Computed values

Q: What does harmonic transition-state theory on RPBE//rev-vdW-DF2 give for the elementary step RhCl(CO)2* + * → RhCl(CO)* + CO* on Rh(111)?
A: The log10 of the forward rate constant in s⁻¹ (200 °C) is 10.4, the log10 of the forward rate constant in s⁻¹ (300 °C) is 10.9, the log10 of the forward rate constant in s⁻¹ (400 °C) is 11.2, the log10 of the backward rate constant in s⁻¹ (300 °C, per site at unit coverages) is 6.9 and the log10 of the reaction probability per collision from the gas (300 °C) is 0.0.

Q: What does harmonic transition-state theory on optB88-vdW//rev-vdW-DF2 give for MoO2Cl2* + AlH3* → AlH3Cl* + MoO2Cl* on Mo(110) (remark: the same calculation in rev-vdW-DF2 missed its lab check on barriers; only an estimate, as no saddle converged)?
A: The log10 of the forward rate constant in s⁻¹ (200 °C, per site at unit coverages) is -4.4, the log10 of the forward rate constant in s⁻¹ (300 °C, per site at unit coverages) is -1.5 and the log10 of the forward rate constant in s⁻¹ (400 °C, per site at unit coverages) is 0.5.

Q: What does harmonic transition-state theory on RPBE//rev-vdW-DF2 give for the AlH3 + RhCl3 → AlH3Cl + RhCl2 reaction with all species adsorbed on Al/Rh-terminated RhAl(110) (remark: no saddle, as the path falls straight to the products)?
A: The log10 of the forward rate constant in s⁻¹ (200 °C, per site at unit coverages) is 12.4, the log10 of the forward rate constant in s⁻¹ (300 °C, per site at unit coverages) is 12.5, the log10 of the forward rate constant in s⁻¹ (400 °C, per site at unit coverages) is 12.5 and the log10 of the backward rate constant in s⁻¹ (300 °C, per site at unit coverages) is 2.0.

Q: What does harmonic transition-state theory on rev-vdW-DF2 give for the reaction C2* → 2 C* on Al-terminated θ-CuAl2(001) (remark: this method missed its lab check on barriers; the saddle has no imaginary mode on a rigid slab)?
A: The log10 of the forward rate constant in s⁻¹ (200 °C) is -7.7, the log10 of the forward rate constant in s⁻¹ (300 °C) is -4.0, the log10 of the forward rate constant in s⁻¹ (400 °C) is -1.4 and the log10 of the backward rate constant in s⁻¹ (300 °C, per site at unit coverages) is -2.2.

Q: What does harmonic transition-state theory on rev-vdW-DF2 give for hydrogen abstraction from N2H4* by acac*, yielding NH2NH* and Hacac*, on Ir(211) (Hacac: acetylacetone (enol), acac: acetylacetonate) (remark: this method missed its lab check on barriers)?
A: The log10 of the forward rate constant in s⁻¹ (200 °C, per site at unit coverages) is 2.8, the log10 of the forward rate constant in s⁻¹ (300 °C, per site at unit coverages) is 4.7, the log10 of the forward rate constant in s⁻¹ (400 °C, per site at unit coverages) is 6.0 and the log10 of the backward rate constant in s⁻¹ (300 °C, per site at unit coverages) is 6.2.

Q: What does harmonic transition-state theory on rev-vdW-DF2 give for Ta(NH3)* + CH3O* formation from Ta(CH3O)(NH3)* on the (10-11) plane of ε-TaN with a terminating N layer (remark: this method missed its lab check on barriers)?
A: The log10 of the forward rate constant in s⁻¹ (200 °C) is 0.3, the log10 of the forward rate constant in s⁻¹ (300 °C) is 2.2, the log10 of the forward rate constant in s⁻¹ (400 °C) is 3.6 and the log10 of the backward rate constant in s⁻¹ (300 °C, per site at unit coverages) is 2.9.

Q: What does harmonic transition-state theory on r2SCAN+rVV10//rev-vdW-DF2 give for the reaction Ru(C6H6)(tmm)* + O* → Ru(tmm)* + cyclo[CH(O)CHCHCHCHCH]* on Ru(0001) (tmm: trimethylenemethane) (remark: the same calculation in rev-vdW-DF2 missed its lab check on barriers; only an estimate, as no saddle converged)?
A: The log10 of the forward rate constant in s⁻¹ (200 °C, per site at unit coverages) is -3.2, the log10 of the forward rate constant in s⁻¹ (300 °C, per site at unit coverages) is -0.5, the log10 of the forward rate constant in s⁻¹ (400 °C, per site at unit coverages) is 1.3 and the log10 of the backward rate constant in s⁻¹ (300 °C, per site at unit coverages) is -14.3.

Task: estimate the harmonic transition-state theory on RPBE//rev-vdW-DF2 result for splitting of chemisorbed CH2NH2 into adsorbed CH2NH and a hydrogen adatom on Al-terminated Al3Ti(110).
Answer: log10 of the forward rate constant in s⁻¹ (200 °C) 1.0, log10 of the forward rate constant in s⁻¹ (300 °C) 3.0, log10 of the forward rate constant in s⁻¹ (400 °C) 4.5 and log10 of the backward rate constant in s⁻¹ (300 °C, per site at unit coverages) 6.7

Q: What does harmonic transition-state theory on optB88-vdW//rev-vdW-DF2 give for breakdown of Al(CH2CHCH2)(CH3)2 already adsorbed on Al/Ni-terminated NiAl(110) into Al(CH2CHCH2)(CH3)* and CH3* (remark: the same calculation in rev-vdW-DF2 missed its lab check on barriers)?
A: The log10 of the forward rate constant in s⁻¹ (200 °C) is 7.5, the log10 of the forward rate constant in s⁻¹ (300 °C) is 8.3, the log10 of the forward rate constant in s⁻¹ (400 °C) is 9.0, the log10 of the backward rate constant in s⁻¹ (300 °C, per site at unit coverages) is 8.9 and the log10 of the reaction probability per collision from the gas (300 °C) is -0.1.

Q: What does harmonic transition-state theory on rev-vdW-DF2 give for splitting of chemisorbed CHNH into adsorbed HCN and a hydrogen adatom on Al-terminated Al3Ta(110) (remark: this method missed its lab check on barriers)?
A: The log10 of the forward rate constant in s⁻¹ (200 °C) is -0.9, the log10 of the forward rate constant in s⁻¹ (300 °C) is 1.5, the log10 of the forward rate constant in s⁻¹ (400 °C) is 3.2 and the log10 of the backward rate constant in s⁻¹ (300 °C, per site at unit coverages) is 4.7.

Q: What does harmonic transition-state theory on RPBE//rev-vdW-DF2 give for H2O(a) → OH(a) + H(a) on the Ni(111) facet?
A: The log10 of the forward rate constant in s⁻¹ (200 °C) is 3.3, the log10 of the forward rate constant in s⁻¹ (300 °C) is 4.8, the log10 of the forward rate constant in s⁻¹ (400 °C) is 5.9, the log10 of the backward rate constant in s⁻¹ (300 °C, per site at unit coverages) is 4.2 and the log10 of the reaction probability per collision from the gas (300 °C) is -9.9.

Q: What does harmonic transition-state theory on rev-vdW-DF2 give for the reaction CH3C(CH3)NCCH3* → CH3C(CH2)NCCH3* + H* on Si-terminated CoSi2(111) (remark: this method missed its lab check on barriers)?
A: The log10 of the forward rate constant in s⁻¹ (200 °C) is 5.2, the log10 of the forward rate constant in s⁻¹ (300 °C) is 6.5, the log10 of the forward rate constant in s⁻¹ (400 °C) is 7.4 and the log10 of the backward rate constant in s⁻¹ (300 °C, per site at unit coverages) is 6.3.